First-principles data

According to HSE, a rhenium dopant on a silicon site in zinc blende GeSi has a distance from the Re atom to its nearest neighbour, Ge (charge +1) of 2.45 Å, a displacement of the Re atom from the lattice site (charge +1) of 0.13 Å, a distance from the Re atom to its nearest neighbour, Ge (charge -1) of 2.39 Å and a displacement of the Re atom from the lattice site (charge -1) of 0.02 Å.